Calculated properties

formula  symmetry  case  theory  remark  result
tetragonal Fe$_2$CdO$_4$  I4$_1$/amd  -  PBEsol  -  volume 11.6 Å³/atom
trigonal TiSiC$_2$  P3m1  -  PBE  -  lattice constant a 3.213 Å; lattice constant c 10.59 Å; density 3.507 g/cm³; mean distance to the nearest neighbour 1.942 Å
orthorhombic AlInAsSb  Pmm2  on the lattice of InGaAsSb  PBE  doubtful: the gap is so narrow that the bands may be crossed or inverted  calculated band gap 0.02 eV
Li18Ga5Si3  P3m1  -  PET-OMat-S (machine-learned potential)  -  volume 15.8 Å³/atom